DFT results

La2Rh4Sn3Sb [P-4m2] by r2SCAN meta-GGA → DOS at E_F with SOC 0.55 per eV per atom
Pt1 Si1 Sn2 Sr1 [I4mm] by r2SCAN meta-GGA → DOS at E_F with SOC 0.27 per eV per atom
MgPdPt2 [P4/mmm] by r2SCAN meta-GGA → DOS at E_F with SOC 0.97 per eV per atom
N8 Sc4 Ta3 Ti1 [R-3m] by r2SCAN meta-GGA → DOS at E_F with SOC 0.34 per eV per atom, atomization energy per atom with SOC 6.91 eV per atom
Sr2ScRh4Sn3 [P-4m2] by r2SCAN meta-GGA → DOS at E_F with SOC 0.46 per eV per atom
Y3Au2Zn3 [Cmcm] by r2SCAN meta-GGA → DOS at E_F with SOC 0.69 per eV per atom
Ca2Pt4AlSn3 [P-4m2] by r2SCAN meta-GGA → DOS at E_F with SOC 0.49 per eV per atom
Ir1 Sn1 Y2 [P21/m] by r2SCAN meta-GGA → DOS at E_F with SOC 0.42 per eV per atom
Pd5 Pt1 Sn4 [Immm] by r2SCAN meta-GGA → DOS at E_F with SOC 0.28 per eV per atom
Au7 Ga12 Sr2 [P-3] by r2SCAN meta-GGA → DOS at E_F with SOC 0.33 per eV per atom
Sb4 Sn3 [R-3m] by r2SCAN+rVV10 → DOS at E_F with SOC 0.31 per eV per atom
Al3 Ca2 Cu1 Pt4 [P-4m2] by r2SCAN meta-GGA → DOS at E_F with SOC 0.38 per eV per atom, atomization energy per atom with SOC 4.89 eV per atom